Computed values

r²SCAN+rVV10 predicts that SnLi₂F₆ (space group P3̄1m, No. 162) has a bulk modulus of 71 GPa.
DFT-r2SCAN gives WAlB (space group Cmcm) a bulk modulus of 245 GPa.
DFT-PBE gives Cu₄Zr₃Ge₂ (space group P6̄2m, No. 189) a bulk modulus of 134 GPa.
DFT-r2SCAN predicts that Ga₂Th (space group P6/mmm, No. 191) has a bulk modulus of 101 GPa.